Calculated properties

With SOGGA11-X, we obtain for a neutral N-on-Al antisite (next to 4 P) in Ga2Al2NP3 in P3m1 (32-atom cell) (remark: doubtful) a net spin magnetisation per cell of 0.500 μ_B and a largest single-site spin moment (m_max) of 0.062 μ_B.
With WC, we obtain for Zr substituting for Bi in Bi2Al4O9 in Pbam (1 in 4) (remark: doubtful: the moment doesn't fit the electron count, so bands are partly filled on this k-mesh) a net spin magnetisation per cell of 0.895 μ_B and a largest single-site spin moment (m_max) of 0.439 μ_B.
With r²SCAN, we obtain for a neutral O monovacancy (VO) in SrB2MnO6 in R-3 (40-atom supercell) a net spin magnetisation per cell of 14 μ_B and a largest single-site spin moment (m_max) of 3.440 μ_B.
With PBEsol, we obtain for W at the Sn position (WSn) in Sn6SiO8 in I-4m2 (1 of 12 replaced) (remark: doubtful: the moment doesn't fit the electron count, so bands are partly filled on this k-mesh) a net spin magnetisation per cell of 2.888 μ_B and a largest single-site spin moment (m_max) of 0.971 μ_B.
Calculations on a neutral O monovacancy (VO) (site 3 of 3) in Cs3MnO3 in P1 (28-atom supercell) with PBEsol yield a net spin magnetisation per cell of 0.000 μ_B and a largest single-site spin moment (m_max) of 3.090 μ_B.
With r²SCAN, we obtain for neutral antisite Fe on the Ca sublattice (FeCa) in double perovskite Ca2FeSbO6 (40-atom supercell) (remark: not the ground state) a net spin magnetisation per cell of 24 μ_B and a largest single-site spin moment (m_max) of 4.047 μ_B.
With optB88-vdW, we obtain for a neutral Al monovacancy (VAl) (site 7 of 8) in ordered AlP0.125As0.625Sb0.25 in Pm (64-atom supercell) (remark: doubtful: the moment doesn't fit the electron count, so bands are partly filled on this k-mesh) a net spin magnetisation per cell of 0.752 μ_B and a largest single-site spin moment (m_max) of 0.136 μ_B.
Calculations on W at the Zn position (WZn) in spinel ZnGa2O4 (1 of 4 replaced) with r²SCAN (remark: doubtful: the moment doesn't fit the electron count, so bands are partly filled on this k-mesh) yield a net spin magnetisation per cell of 3.375 μ_B and a largest single-site spin moment (m_max) of 1.668 μ_B.
Calculations on N at the S position (N_S) (site 5 of 8) in MoV3S8 in P1 (1 of 16 replaced) with HSE06+D3(BJ) yield a net spin magnetisation per cell of 3 μ_B and a largest single-site spin moment (m_max) of 0.958 μ_B.
Calculations on Ba at the Rb position (BaRb) (site 3 of 3) in ordered Rb1.5K0.5ZnGe in Pm (1 of 12 replaced) with HSE06 (remark: doubtful) yield a net spin magnetisation per cell of 0.250 μ_B and a largest single-site spin moment (m_max) of 0.020 μ_B.
With r²SCAN, we obtain for a neutral As monovacancy (VAs) (site 1 of 2) in ordered GaP0.5As0.5 in Pmc21 (32-atom supercell) (remark: doubtful) a net spin magnetisation per cell of 0.333 μ_B and a largest single-site spin moment (m_max) of 0.043 μ_B.
Calculations on Pt at the Mn position (PtMn) in Ba3Mn2WO9 in P-3m1 (1 of 4 replaced) with r²SCAN yield a net spin magnetisation per cell of 13 μ_B and a largest single-site spin moment (m_max) of 4.055 μ_B.